{"compound": "BiOBr on ZrSe3", "method": "HSE06 with r2SCAN's spin-orbit shift", "computed lower sheet's gap [eV]": 1.22, "computed upper sheet's gap [eV]": 3.08}
{"compound": "SnSe₂/MoS₂ bilayer", "method": "HSE06 with r2SCAN's spin-orbit shift", "computed lower sheet's gap [eV]": 2.07, "computed upper sheet's gap [eV]": 1.45}
{"compound": "SnS/ZrNCl bilayer", "method": "HSE06 with r2SCAN's spin-orbit shift", "remark": "unreliable, as it has next to no gap", "computed lower sheet's gap [eV]": 2.88, "computed upper sheet's gap [eV]": 2.13}
{"compound": "CaI₂/Cu₂WS₄ bilayer", "method": "HSE06 with r2SCAN's spin-orbit shift", "computed lower sheet's gap [eV]": 2.48, "computed upper sheet's gap [eV]": 4.65}
{"compound": "MgI₂/ZrSe₃ bilayer", "method": "HSE06 with r2SCAN's spin-orbit shift", "computed lower sheet's gap [eV]": 1.22, "computed upper sheet's gap [eV]": 4.25}
{"compound": "GeBi₂Te₄/SnS₂ bilayer", "method": "HSE06 with r2SCAN's spin-orbit shift", "computed lower sheet's gap [eV]": 2.46}
{"compound": "SnS/ZrSSe bilayer", "method": "HSE06 with r2SCAN's spin-orbit shift", "computed lower sheet's gap [eV]": 1.38, "computed upper sheet's gap [eV]": 2.13}
{"compound": "ZrS₃/MoS₂ bilayer", "method": "HSE06 with r2SCAN's spin-orbit shift", "computed lower sheet's gap [eV]": 2.07, "computed upper sheet's gap [eV]": 2.01}
{"compound": "Mo₀.₅W₀.₅Te₂/MoSeS bilayer", "method": "HSE06 with r2SCAN's spin-orbit shift", "computed lower sheet's gap [eV]": 1.94, "computed upper sheet's gap [eV]": 1.29}
{"compound": "MoSe₂/PtSe₂ bilayer", "method": "HSE06 with r2SCAN's spin-orbit shift", "computed lower sheet's gap [eV]": 1.74, "computed upper sheet's gap [eV]": 1.79}
{"compound": "HfNCl/BiTeI bilayer", "method": "HSE06 with r2SCAN's spin-orbit shift", "computed lower sheet's gap [eV]": 1.17, "computed upper sheet's gap [eV]": 3.37}
{"compound": "CH/PtTeS bilayer", "method": "HSE06 with r2SCAN's spin-orbit shift", "remark": "unreliable, as it has next to no gap", "computed lower sheet's gap [eV]": 1.23, "computed upper sheet's gap [eV]": 4.32}
{"compound": "BN/WSe₂ bilayer", "method": "HSE06 with r2SCAN's spin-orbit shift", "computed lower sheet's gap [eV]": 1.72, "computed upper sheet's gap [eV]": 5.65}
{"compound": "Mo₀.₇₅W₀.₂₅Se₂/GaTe bilayer", "method": "HSE06 with r2SCAN's spin-orbit shift", "computed lower sheet's gap [eV]": 2.11, "computed upper sheet's gap [eV]": 1.78}
{"compound": "PtSTe/PtS₂ bilayer", "method": "HSE06 with r2SCAN's spin-orbit shift", "computed lower sheet's gap [eV]": 2.62, "computed upper sheet's gap [eV]": 1.23}
{"compound": "YOI/GeSe bilayer", "method": "HSE06 with r2SCAN's spin-orbit shift", "computed lower sheet's gap [eV]": 1.82, "computed upper sheet's gap [eV]": 4.44}
{"compound": "WSeS/PtSe₂ bilayer", "method": "HSE06 with r2SCAN's spin-orbit shift", "computed lower sheet's gap [eV]": 1.74, "computed upper sheet's gap [eV]": 1.90}
{"compound": "PtS2 on InSe", "method": "HSE06 with r2SCAN's spin-orbit shift", "computed lower sheet's gap [eV]": 2.39, "computed upper sheet's gap [eV]": 2.62}
{"compound": "MoTeSe on MoSe2", "method": "HSE06 with r2SCAN's spin-orbit shift", "computed lower sheet's gap [eV]": 1.79, "computed upper sheet's gap [eV]": 1.59}
{"compound": "PtSeTe/PdSe₂ bilayer", "method": "HSE06 with r2SCAN's spin-orbit shift", "computed lower sheet's gap [eV]": 2.25, "computed upper sheet's gap [eV]": 1.13}
{"compound": "PtSe₂/PtS₂ bilayer", "method": "HSE06 with r2SCAN's spin-orbit shift", "computed lower sheet's gap [eV]": 2.62, "computed upper sheet's gap [eV]": 1.74}
{"compound": "GeH on MgAl2Se4", "method": "HSE06 with r2SCAN's spin-orbit shift", "computed lower sheet's gap [eV]": 2.10, "computed upper sheet's gap [eV]": 1.95}
{"compound": "MgI₂/MoSi₂N₄ bilayer", "method": "HSE06 with r2SCAN's spin-orbit shift", "computed lower sheet's gap [eV]": 2.40, "computed upper sheet's gap [eV]": 4.25}
{"compound": "Mg(OH)₂/BiTeI bilayer", "method": "HSE06 with r2SCAN's spin-orbit shift", "computed lower sheet's gap [eV]": 1.17, "computed upper sheet's gap [eV]": 4.69}
{"compound": "HfSe₂/ZrSeS bilayer", "method": "HSE06 with r2SCAN's spin-orbit shift", "computed lower sheet's gap [eV]": 1.38, "computed upper sheet's gap [eV]": 1.13}
{"compound": "PtS₂/HfSe₂ bilayer", "method": "HSE06 with r2SCAN's spin-orbit shift", "computed lower sheet's gap [eV]": 1.13, "computed upper sheet's gap [eV]": 2.62}
{"compound": "BiTeCl/MoSi₂N₄ bilayer", "method": "HSE06 with r2SCAN's spin-orbit shift", "computed lower sheet's gap [eV]": 2.40, "computed upper sheet's gap [eV]": 1.54}
{"compound": "SnSe₂/ZrSSe bilayer", "method": "HSE06 with r2SCAN's spin-orbit shift", "computed lower sheet's gap [eV]": 1.38, "computed upper sheet's gap [eV]": 1.45}
{"compound": "MoSe2 on HfNBr", "method": "HSE06 with r2SCAN's spin-orbit shift", "computed lower sheet's gap [eV]": 2.97, "computed upper sheet's gap [eV]": 1.79}
{"compound": "MgAl₂Se₄/WTeS bilayer", "method": "HSE06 with r2SCAN's spin-orbit shift", "computed lower sheet's gap [eV]": 1.65, "computed upper sheet's gap [eV]": 2.10}
{"compound": "CF/GaTe bilayer", "method": "HSE06 with r2SCAN's spin-orbit shift", "computed lower sheet's gap [eV]": 2.11, "computed upper sheet's gap [eV]": 4.91}
{"compound": "PbI₂/PdS₂ bilayer", "method": "HSE06 with r2SCAN's spin-orbit shift", "computed lower sheet's gap [eV]": 2.21, "computed upper sheet's gap [eV]": 2.54}